Computed values

W6Mo (R-3), under biaxial strain of +1.5% in the (0001) plane
functional: GFN1-xTB (tight binding)
strain energy E_s: 11.16 meV/atom
mean in-plane normal stress in the tension-positive convention: 6.608 GPa

PbGeTi2O6 (I4mm), -3% biaxial strain in the (001) plane
functional: PET-OMat-S (machine-learned potential)
strain energy E_s: 14.82 meV/atom
mean in-plane normal stress in the tension-positive convention: -5.762 GPa

Ag5In3Sb4 (Pmm2), +5.4% shear deformation between [001] and [010]
functional: PET-OMat-S (machine-learned potential)
strain energy E_s: 3.009 meV/atom
shear stress σ_s: 0.675 GPa

epsilon-Ag2V4O11, +3% strain along the [001] axis, no transverse cell relaxation
functional: PBE
strain energy E_s: 2.510 meV/atom
tension-positive uniaxial stress: 2.465 GPa

ZnSiN2 (R-3m), -2% biaxial strain in the (0001) plane
functional: PBE
strain energy E_s: 14.01 meV/atom
mean in-plane normal stress in the tension-positive convention: -13.05 GPa

Si9Ge3N16 (P1), -1.5% biaxial (100) strain at constant perpendicular cell length
functional: PET-OMat-S (machine-learned potential)
strain energy E_s: 7.939 meV/atom
mean in-plane normal stress in the tension-positive convention: -7.794 GPa

Ge4Si (Imma), under biaxial strain of -2.25% in the (010) plane
functional: PBEsol
remark: doubtful
strain energy E_s: 12.29 meV/atom

Mg2ZnO3 (C2/m), under biaxial strain of -2% in the (001) plane
functional: PET-MAD-S 1.6+D3(BJ) (machine-learned potential)
strain energy E_s: 8.824 meV/atom
mean in-plane normal stress in the tension-positive convention: -7.849 GPa